CVZr (C2/m) / r²SCAN / formation energy -0.6 eV/atom
MoSnTi2 (P4/mmm) / r2SCAN+rVV10 / formation energy -0.4 eV/atom
O3SnSr (R-3) / PBEsol / formation energy -2.3 eV/atom
IOSc (C2/m) / LDA (remark: doubtful: it includes the strain energy of another functional's geometry) / formation energy -3.0 eV/atom
Ag3BaGe (I4mm) / LDA / formation energy -0.3 eV/atom
ordered SrHgP0.5As0.5 (P-6m2) / PBEsol / formation energy -0.6 eV/atom
LaGaSe2 (P21/m) / N12 (remark: doubtful: it includes the strain energy of another functional's geometry) / formation energy -1.3 eV/atom
SeSnTe (P1) / LDA / formation energy -0.2 eV/atom
Hf2SnPbO8 (C2) / rev-vdW-DF2 / formation energy -2.6 eV/atom
Ge2NiPtTi2 (P-4m2) / PET-OMat-S (machine-learned potential) / formation energy -0.8 eV/atom
Y2CF2 (P-3m1) / PBEsol / formation energy -2.5 eV/atom
CsPSr (P4/nmm) / LDA / formation energy -0.9 eV/atom